Computed values

Al3PdSc4 in No. 123 was studied in r2SCAN, where its volume equals 19 Å3/atom.

Zn2Cu2Ca3P4 in No. 164 was studied in r2SCAN, where its bulk/shear modulus ratio equals 1.44, its longitudinal sound velocity vL equals 6.07 km/s, its speed of sound (transverse waves) equals 3.65 km/s, its average elastic wave velocity vm equals 4.03 km/s, its Debye temperature equals 453 K and its amorphous limit of the lattice thermal conductivity equals 1.1 W/mK.

Ti2NbFe3 in P4/mmm was studied in r2SCAN, where its volume equals 14 Å3/atom.

BaFePO5H in No. 19 was studied in r2SCAN+U, where its largest sphere-integrated spin magnetic moment equals 3.36 μ_B and its min E(other magnetic orders) − min E(altermagnetic orders) equals -0.3 meV per magnetic atom.

Within r2SCAN shifted to the HSE06 gap, α-cristobalite silica is found to have a refractive index at 589 nm (E ⊥ c) of 1.47 and a c-axis refractive index at 589 nm of 1.48. In experiments on it, the refractive index is 1.489 (low cristobalite, at 589 nm, in the basal plane) and the refractive index is 1.484 (low-temperature cristobalite (tetragonal), at 589 nm, along c).

Within r2SCAN, PtFeNb2 in No. 123 is found to have an unscreened free-electron (Drude) plasma energy of 5.27 eV, a minimum unscreened ħω_p over polarizations of 4.43 eV, a first (lowest) plasmon energy of 11.86 eV, a plasmonic FOM (−Re ε/Im ε) at 633 nm of 0.12, a fraction of incident sunlight absorbed by an opaque specimen of 36 % and a visible transmittance T_vis at a film thickness of 10 nm of 18 %.

CrNa2KBr6 in No. 146 was studied in r2SCAN+U+rVV10, where its conduction-band effective mass parallel to the ab plane equals 12 m₀ and its electron effective mass along the c axis equals 12 m₀.

BiPd9Zr2 in No. 123 was studied in r2SCAN, where its absorption cross section per particle volume (C_abs/V) for a small sphere immersed in water, 400 to 700 nm equals 9.8 μm²/μm³ and its absorption cross section per particle volume (C_abs/V) for a small sphere immersed in water, 700 to 1350 nm equals 3.1 μm²/μm³.

Within r2SCAN, CoYC2 in No. 38 is found to have a reflectance (λ = 450 nm) of 40 %, a reflectance (λ = 550 nm) of 34 %, a reflectance (λ = 633 nm) of 36 % and a reflectance (λ = 650 nm) of 37 %.

La5Mo4O16 in P1 was studied in r2SCAN+U, where its Bader volume averaged over La sites equals 18.0 Å³, its Bader volume averaged over Mo sites equals 10.1 Å³ and its Bader volume averaged over O sites equals 12.7 Å³.

Mg2B2O5 in P-1 was studied in r2SCAN, where its elastic tensor component C11 equals 182 GPa, its elastic tensor component C12 equals 67.3 GPa, its elastic tensor component C13 equals 72.6 GPa, its elastic tensor component C22 equals 304 GPa, its elastic tensor component C23 equals 94.9 GPa and its elastic tensor component C33 equals 277 GPa.

Within r2SCAN+rVV10, PuThNa2Se4 in No. 10 is found to have a NN Th–Se separation of 2.91 angstrom, a NN Pu–Se separation of 2.97 angstrom and a NN Na–Se separation of 2.99 angstrom.

Within r2SCAN, Pt3TlO4 in No. 225 is found to have a number of electrons in occupied 6s states per Tl atom of 1.5, a thallium 6s band centre (filled states only, valence band top at zero) of -4.32 eV, a number of electrons in occupied 6p states per Tl atom of 0.9, a thallium 6p band centre (filled states only, valence band top at zero) of -3.33 eV, a number of electrons in occupied 5d states per Pt atom of 8.3 and a platinum 5d band centre (filled states only, valence band top at zero) of -2.22 eV.

Within r2SCAN, GaSc2YO in No. 123 is found to have a Vzz(Ga) of 2.54 ×10²¹ V/m², a Ga quadrupolar asymmetry parameter ηQ of 0.00, an absolute value of the nuclear quadrupole coupling constant of gallium of 10.5 MHz, a highest NQR transition frequency for Ga of 5.24 MHz, a Vzz(O) of -0.61 ×10²¹ V/m² and an O quadrupolar asymmetry parameter ηQ of 0.00.

Within r2SCAN, In2Mg8Sb in No. 12 is found to have a shear modulus G of 19.2 GPa, an elastic modulus (E) of 50.3 GPa, a Poisson's ratio σ of 0.31, a density of 3.64 g/cm³, a bulk modulus (K) of 44.6 GPa and a universal anisotropy index A^U of 0.15.

Within r2SCAN, GaZn2O2N in No. 36 is found to have an absolute value of the nuclear quadrupole coupling constant of gallium of 33.1 MHz, a highest NQR transition frequency for Ga of 17.6 MHz, a Vzz(O) of 1.92 ×10²¹ V/m², an O quadrupolar asymmetry parameter ηQ of 0.15, an absolute value of the nuclear quadrupole coupling constant of oxygen of 1.19 MHz and a highest NQR transition frequency for O of 0.356 MHz.